Calculated properties

Compound & Case & Method & Remark & Result \\
\hline
the reaction H2O* → OH* + H* on Mo(110) precovered with 12.5 CO per nm² & 1.12 nm² cell & RPBE//rev-vdW-DF2 & the reactant is unbound in this method, so this means little & activation energy from the adsorbed reactant 0.66 eV \\
the reaction CH3CH(CH3)O* → CH3C(CH3)O* + H* on Si/Ti-terminated C54-TiSi2(131) (axes a < b < c) & - & rev-vdW-DF2 & this method missed its lab check & activation energy from the adsorbed reactant 1.10 eV \\
cyclo[CH(SiI)CHCHCHCH]* dissociation to cyclo[CH(Si)CHCHCHCH]* + I* over the Sc/Si-terminated (010) surface of ScSi (indexed with c < a < b) & - & RPBE//rev-vdW-DF2 & - & activation energy from the adsorbed reactant 0.23 eV \\
N$_{2}$O* → N$_{2}$* + O* on Ru(0001) precovered with 1.3 dmbd nm⁻² & 1.59 nm² cell, dmbd: 2,3-dimethylbutadiene & RPBE//rev-vdW-DF2 & - & activation energy from the adsorbed reactant 0.14 eV; reverse reaction barrier with respect to separately adsorbed products 3.20 eV; E$_{TS}$ − E(gas-phase reactant) -0.08 eV \\
NHN* → NH* + N* on Rh(100) & - & r2SCAN+rVV10//rev-vdW-DF2 & the same calculation in rev-vdW-DF2 missed its lab check & activation energy from the adsorbed reactant 0.88 eV \\
the reaction HI* → H* + I* on Si/Ti-terminated Ti5Si3(0001) & - & RPBE//rev-vdW-DF2 & the program warned about an electronic state; the saddle is mainly another motion than the bond's breaking & activation energy from the adsorbed reactant 0.05 eV; E$_{TS}$ − E(gas-phase reactant) -0.19 eV \\
the reaction HfH(cyclo[CCHCHCHCH])* → HfH* + cyclo[CCHCHCHCH]* on Hf/N-terminated HfN(100) & - & RPBE//rev-vdW-DF2 & DFT didn't follow the whole path & activation energy from the adsorbed reactant 2.66 eV \\
reaction Ir(EtCp)(cod)* → Ir(cod)* + (EtCp)* on Ir(111) precovered with 5.6 CO per nm² & 1.61 nm² cell, cod: 1,5-cyclooctadiene & RPBE//rev-vdW-DF2 & the barrier may be too high, as the path starts above the reactants' lowest state; DFT didn't follow the whole path; the reactant is unbound in this method, so this means little & activation energy from the adsorbed reactant 1.87 eV \\
CH$_{3}$F* → CH$_{3}$* + F* on Pt(111) & - & RPBE//rev-vdW-DF2 & the reactant is unbound in this method, so this means little & activation energy from the adsorbed reactant 2.05 eV \\
reaction Sc(acac)3* → Sc(acac)2* + acac* on Al/Sc-terminated Al3Sc(111) precovered with 10.3 Sc per nm² & 2.03 nm² cell, acac: acetylacetonate & rev-vdW-DF2 & this method missed its lab check on clean surfaces' barriers; the surface itself rearranges; it may split as it lands; the saddle has no imaginary mode on a rigid slab & activation energy from the adsorbed reactant 0.40 eV \\
reaction COH* → OH* + C* on Al/Cu-terminated η2-CuAl(001) (axes b < c < a) & - & optB88-vdW//rev-vdW-DF2 & the same calculation in rev-vdW-DF2 missed its lab check & activation energy from the adsorbed reactant 0.07 eV \\
reaction SiCl$_{4}$* → SiCl$_{3}$* + Cl* on Si-terminated PtSi(011) (axes b < a < c) precovered with 10.1 Pt per nm² & slab cell with a surface area of 1.58 nm² & rev-vdW-DF2 & this method missed its lab check on clean surfaces' barriers & activation energy from the adsorbed reactant 0.24 eV; E$_{TS}$ − E(gas-phase reactant) -0.37 eV \\
reaction SiCH3* → CH3* + Si* on Ni-terminated δ-Ni2Si(100) (axes b < a < c) precovered with 13.4 Si per nm² & slab cell with a surface area of 1.05 nm² & rev-vdW-DF2 & this method missed its lab check on clean surfaces' barriers; the surface itself rearranges & activation energy from the adsorbed reactant 1.46 eV; reverse reaction barrier with respect to separately adsorbed products 1.95 eV; TS energy shift, covered minus clean surface, gas-referenced 1.08 eV \\
reaction Al(hfac)I* → AlI* + hfac* on Al/Cu-terminated θ-CuAl2(101) & hfac: hexafluoroacetylacetonate & optB88-vdW//rev-vdW-DF2 & the same calculation in rev-vdW-DF2 missed its lab check; the surface itself rearranges & activation energy from the adsorbed reactant 1.47 eV \\
reaction Ni(iPr-amd)2* → Ni(iPr-amd)* + iPr-amd* on Al/Ni-terminated NiAl(110) precovered with 2.4 CH3 per nm² & 1.64 nm² cell, iPr-amd: N,N'-diisopropylacetamidinate & RPBE//rev-vdW-DF2 & only an estimate, as no saddle converged; the reactant is unbound in this method, so this means little & activation energy from the adsorbed reactant 0.76 eV \\
SiH$_{2}$N(CH$_{3}$)$_{2}$(ads) → N(CH$_{3}$)$_{2}$(ads) + SiH$_{2}$(ads) on Mo/Si-terminated t-MoSi$_{2}$(110) & - & RPBE//rev-vdW-DF2 & - & activation energy from the adsorbed reactant 0.61 eV \\
the reaction SiF* → F* + Si* on Si-terminated ZrSi2(021) (axes c < a < b) & - & RPBE//rev-vdW-DF2 & - & activation energy from the adsorbed reactant 1.26 eV \\
reaction Ru(EtCp)2* → Ru(cyclo[C(CHCH3)CHCHCHCH])(EtCp)* + H* on Al-terminated RuAl(100) precovered with 6.2 CH3 per nm² & slab cell with a surface area of 1.61 nm² & RPBE//rev-vdW-DF2 & the reactant is unbound in this method, so this means little & activation energy from the adsorbed reactant 1.68 eV \\
dissociation of adsorbed SiH$_{2}$Cl$_{2}$ into adsorbed SiHCl$_{2}$ and H on the Co-covered, Si-terminated CoSi$_{2}$(111) surface (5.4 Co nm⁻²) & slab cell with a surface area of 1.12 nm² & r2SCAN+rVV10//rev-vdW-DF2 & the same calculation in rev-vdW-DF2 missed its lab check on clean surfaces' barriers; may include the slab's own magnetism; an adsorbed state may be short-lived; it may split as it lands & activation energy from the adsorbed reactant 0.03 eV \\
the reaction SiFI2* → SiFI* + I* on Si-terminated HfSi(210) (axes b < c < a) & - & RPBE//rev-vdW-DF2 & - & activation energy from the adsorbed reactant 0.08 eV \\
reaction Ni(tmeda)Cl2* → NiCl2* + tmeda* on Ni/Si-terminated NiSi(111) precovered with 7.8 Ni per nm² & 1.54 nm² cell, tmeda: tetramethylethylenediamine & rev-vdW-DF2 & this method missed its lab check on clean surfaces' barriers; an adsorbed state may be short-lived; it may split as it lands; the path may rise further; only an estimate, as no saddle converged & activation energy from the adsorbed reactant 0.37 eV \\
reaction ZrCp2Cl2* → Zr(cyclo[CCHCHCHCH])CpCl2* + H* on Al-terminated D023-ZrAl3(110) & - & optB88-vdW//rev-vdW-DF2 & the same calculation in rev-vdW-DF2 missed its lab check & activation energy from the adsorbed reactant 0.88 eV; E$_{TS}$ − E(gas-phase reactant) -0.21 eV \\
conversion of Ni(CH$_{3}$CH(CH$_{3}$)NCHCHNC(CH$_{3}$)CH$_{3}$) to Ni plus CH$_{3}$CH(CH$_{3}$)NCHCHNC(CH$_{3}$)CH$_{3}$ (all adsorbed) on a Ni$_{2}$Al$_{3}$(10-11) slab terminated by Al atoms & - & r2SCAN+rVV10//rev-vdW-DF2 & the same calculation in rev-vdW-DF2 missed its lab check & activation energy from the adsorbed reactant 0.64 eV \\
CoH(PF$_{3}$)$_{4}$* → CoH(PF$_{3}$)$_{3}$* + PF$_{3}$* on CH$_{3}$-precovered (5.1 nm⁻²) Co/Si-terminated CoSi(100) & slab cell with a surface area of 1.56 nm² & r2SCAN+rVV10//rev-vdW-DF2 & the same calculation in rev-vdW-DF2 missed its lab check on clean surfaces' barriers; it may split as it lands; only an estimate, as no saddle converged; the slab's lower magnetic state isn't used & activation energy from the adsorbed reactant 1.56 eV \\